{"formula": "RuSi", "sg": "Pm-3m", "case": "in shear on (110) along [001], other stresses relaxed", "xc": "r2SCAN meta-GGA", "remark": "past the first instability in r2SCAN", "d(Ru–Si) of the most stretched bond at shear strain γ = 14% [angstrom]": 2.736, "d(Ru–Si) of the most stretched bond at shear strain γ = 17.5% [angstrom]": 2.804, "d(Ru–Si) of the most stretched bond at shear strain γ = 21% [angstrom]": 2.876, "d(Ru–Si) of the most stretched bond at shear strain γ = 24.5% [angstrom]": 2.949, "d(Ru–Si) of the most stretched bond at shear strain γ = 28% [angstrom]": 3.022, "d(Ru–Si) of the most stretched bond at shear strain γ = 31.5% [angstrom]": 3.096}